First-principles data

Au5Zn (space group C2/m, monoclinic), pair: Au Zn | a learned potential | cost of the cheapest exchange of two atoms by a learned potential, in cells that it relaxed and DFT didn't: -0.15 eV | height of the lowest other order in the smallest cells, or in any if it lies clearly below the crystal, by a learned potential, in cells that it relaxed and DFT didn't: -1 meV per atom
Al3Ga5O14Ti (space group P1, triclinic), pair: Al Ga | a learned potential | cost of the cheapest exchange of two atoms by a learned potential, in cells that it relaxed and DFT didn't: -0.06 eV | height of the lowest other order in the smallest cells, or in any if it lies clearly below the crystal, by a learned potential, in cells that it relaxed and DFT didn't: -7 meV per atom
LuNi3Rh3As4 (space group P-6m2), pair: Ni Rh | a learned potential | cost of the cheapest exchange of two atoms by a learned potential, in cells that it relaxed and DFT didn't: 0.14 eV | height of the lowest other order in the smallest cells, or in any if it lies clearly below the crystal, by a learned potential, in cells that it relaxed and DFT didn't: 14 meV per atom
Cu7Zr16N16Se12 (space group R3m), pair: Cu Zr | a learned potential | cost of the cheapest exchange of two atoms by a learned potential, in cells that it relaxed and DFT didn't: 4.39 eV | height of the lowest other order in the smallest cells, or in any if it lies clearly below the crystal, by a learned potential, in cells that it relaxed and DFT didn't: 82 meV per atom
CeZr2N4 (space group Pnma), pair: Ce Zr | a learned potential | cost of the cheapest exchange of two atoms by a learned potential, in cells that it relaxed and DFT didn't: 0.80 eV | height of the lowest other order in the smallest cells, or in any if it lies clearly below the crystal, by a learned potential, in cells that it relaxed and DFT didn't: 25 meV per atom
Nb5MoTe4 (space group Cmmm), pair: Mo Nb | a learned potential | cost of the cheapest exchange of two atoms by a learned potential, in cells that it relaxed and DFT didn't: -0.03 eV | height of the lowest other order in the smallest cells, or in any if it lies clearly below the crystal, by a learned potential, in cells that it relaxed and DFT didn't: -1 meV per atom
B4HfMg (space group P6/mmm, hexagonal), pair: Hf Mg | a learned potential | cost of the cheapest exchange of two atoms by a learned potential, in cells that it relaxed and DFT didn't: 0.03 eV | height of the lowest other order in the smallest cells, or in any if it lies clearly below the crystal, by a learned potential, in cells that it relaxed and DFT didn't: -32 meV per atom
Hf2N3O2Ta (space group Cmcm, orthorhombic), pair: Hf Ta | a learned potential | cost of the cheapest exchange of two atoms by a learned potential, in cells that it relaxed and DFT didn't: 0.06 eV | height of the lowest other order in the smallest cells, or in any if it lies clearly below the crystal, by a learned potential, in cells that it relaxed and DFT didn't: -14 meV per atom
GdIn3Ga8F36 (space group P321), pair: Ga Gd | a learned potential | cost of the cheapest exchange of two atoms by a learned potential, in cells that it relaxed and DFT didn't: 0.91 eV | height of the lowest other order in the smallest cells, or in any if it lies clearly below the crystal, by a learned potential, in cells that it relaxed and DFT didn't: 20 meV per atom